With B3LYP-D4/C-PCM, we obtain for the third intermediate in the aqueous cleavage of the Sc-O bond of Sc(OH)2(H2O)-OSi(OH)3 (a cluster model of a silicate of Sc) by HF2⁻ (3 further explicit waters, etchant at 1 mol/L, a path on which the metal first binds the new group; at this point: with the bond whole and a new group other than water on the metal) a Sc-O distance (bond to the leaving group) of 2.267 Å.
With B3LYP-D4/C-PCM, we obtain for the second reaction intermediate of aqueous-phase cleavage of ScF2(H2O)-OSc(OH)2(H2O), a Sc2O3 cluster model, at the Sc-O bond by the F⁻ anion (3 further explicit waters, etchant at 1 mol/L, a path on which the metal first binds the new group; at this point: with the bond whole and a new group other than water on the metal) a Sc-O distance (bond to the leaving group) of 2.368 Å.
Calculations on the first intermediate in the aqueous cleavage of the Sc-O bond of ScF2(H2O)-OSc(OH)2(H2O) (a cluster model of Sc2O3) by H2O2 (keeping its O-O bond) (3 further explicit waters, etchant at 1 mol/L, a path on which the metal first binds the new group; at this point: with the bond whole and a new group other than water on the metal) with B3LYP-D4/C-PCM yield a Sc-O distance (bond to the leaving group) of 2.090 Å.